* Mg7ZnSe8 (Cmmm, no. 65): PBE+U atomic volume 20.7 Å3/atom